Computed values

| Crystal | Case | Functional | Remark | Shortest bond length N-Ga [Å] | Longest bond length N-Ga [Å] | Bond length N-Al (to the adsorbate) [Å] |
|---|---|---|---|---|---|---|
| bare GaN(10-10) | surface N atom (bonded to 3 Ga, and to Al of the adsorbate; 0.1 Å above the adsorbate-free surface's top heavy atom) beside reacted AlMe2(OiPr) (split into C4H10AlO (on Ga and N) and CH3 (on Ga)), coverage 1.01 per nm² | r2SCAN+rVV10 | other products may be lower | 1.89 | 2.01 | 2.13 |